Sr2PtZn in Amm2, (010) surface, 6.7 Å film by r2SCAN → E_surf 0.72 J m-2
HgC4N2H4Br2 (1 0 0) surface in C2/m, 17.9-Å-thick slab by LDA (remark: doubtful: it includes the strain energy of another functional's geometry) → E_surf 0.08 J m-2
Sc6Te3SeS2 (0 1 0) surface in C2/m, 11.6-Å-thick slab by HSE06 (remark: doubtful: it includes the strain energy of another functional's geometry) → E_surf 0.96 J m-2
Mg3Y3Zn2Al in P-62m, (10-10) surface, 6.6 Å film by r²SCAN+SOC (remark: doubtful: it includes the strain energy of another functional's geometry) → E_surf 1.31 J m-2
YB6 (yttrium hexaboride) in Pm-3m, (1 1 0) face, 8.6-Å-thick slab by HISS (remark: doubtful: it includes the strain energy of another functional's geometry) → E_surf 3.14 J m-2
CoMn (1 0 0) surface in Pmma, 11.6-Å-thick slab by PBEsol → E_surf 3.29 J m-2
AuCoBaP (1 0 0) surface in P4/nmm, 3.8-Å-thick slab by SevenNet-l3i5 (machine-learned potential) → E_surf 0.53 J m-2
InNi2Mg (10-10) surface in P6_3/mmc, 11.1-Å-thick slab by PBEsol → E_surf 1.84 J m-2
Pt in I4/mmm, (110) surface, 11.9 Å film by MEAM (force field) → E_surf 1.14 J m-2 [observed: Pt (phase not stated): mean surface energy = 2.28 J/m² (at melting point)]
Cd3S2Te in Imm2, (100) surface, 6.4 Å film by r2SCAN → E_surf 0.39 J m-2
Ga3BN3P in P3m1, (11-20) surface, 7.9 Å film by r2SCAN → E_surf 1.52 J m-2
PtK2 (1 1 1) surface in Fm-3m, 8.6-Å-thick slab by HISS (remark: doubtful: it includes the strain energy of another functional's geometry) → E_surf 0.16 J m-2